DD-RSH-CAM run on C-type Dy2O3, Ru at the Dy position, at the 8a Wyckoff position with 6 O nearest neighbours, average distance 2.28 Å finished: distance from the Ru atom to its nearest neighbour, O (charge -2) = 2.43 Å, displacement of the Ru atom from the lattice site (charge -2) = 0.13 Å, distance from the Ru atom to its nearest neighbour, O (charge -3) = 2.21 Å, displacement of the Ru atom from the lattice site (charge -3) = 0.99 Å